First-principles data

With MACE-MPA-0 (machine-learned potential), we obtain for TiMn2Cd (P4/mmm) (remark: without LO-TO splitting) a highest Γ-point phonon frequency of 233 1/cm.
With r2SCAN meta-GGA, we obtain for Pd2Ni3In2 (C2/m, #12) (remark: without LO-TO splitting) a highest Γ-point phonon frequency of 213 1/cm.
Calculations on Fe4ZnGaN2 (P-6m2) with r2SCAN meta-GGA yield a transverse acoustic velocity vT in polycrystalline form of 3.227 km/s and a θD from the mean sound velocity of 484.2 K.
Calculations on SrAuGe2 (Cmcm) (-1% biaxial strain in the (001) plane) with BLYP yield a computed energy band gap of 0.00 eV.
Calculations on Hg2Mg2S3Te (P4mm, #99) (lattice parameters set to Hg2Cd2S3Te values) with DFT (PBEsol) yield an optical reflectance for 589 nm light of 30.07 %, an index of refraction at 589 nm of 2.938, an optical constant k at λ = 589 nm of 1.140, an index of refraction at 193 nm of 1.841 and an optical constant k at λ = 193 nm of 1.756.
Calculations on Pd2Te (P63/mmc, #194) with DFT-LDA yield an electronic DOS in a window of about ±0.2 eV centered on the Fermi energy of 0.595 states/eV per atom.
Calculations on AuSi4As2 (C2/m, #12) with HSE03+SOC yield a computed energy band gap of 0.00 eV.
Calculations on In5SbS9 (P31m, #157) with HSE06+D3(BJ) yield a computed minimum direct band gap of 2.326 eV.
With TM, we obtain for CoNiAgAl3 (I4/mmm, #139) (I4/mmm ordered phase, 80% dissimilar pairs) (remark: doubtful: it includes the strain energy of another functional's geometry) an energy per atom referenced to the I4/mmm-ordered phase with 100% unlike pairs of -5.653 meV/atom.
With GW (G0W0 from HSE06), we obtain for Ti3Pt4Bi4 (I-42m, #121) a computed energy band gap of 0.71 eV.
With DFT (PBEsol), we obtain for Ga2AlNP2 (P3m1, #156) a computed energy band gap of 0.00 eV.
With r2SCAN meta-GGA, we obtain for Hg3SSe2 (P3m1) (-1% uniaxial strain along [0001]) a strain energy Es of 0.541 meV/atom and a longitudinal stress in uniaxial tension (+) or compression (−) of -0.583 GPa.
With HSE06 hybrid DFT, we obtain for La3YAl2O9 (P3m1, #156) an electron effective mass of 0.58 m0.
With DFT (PBEsol), we obtain for CaPb2Te3 (Immm, #71) (under uniaxial strain of +1% in the [010] direction) a cell volume per atom of 33.1 A^3/atom.
With WC, we obtain for LaBiO3 (C2/m, #12) a computed minimum direct band gap of 2.408 eV.
With DFT (PBEsol), we obtain for Co5Pd (P-3m1) a min. optical phonon freq. at Γ (imag. as negative) of 72.68 1/cm.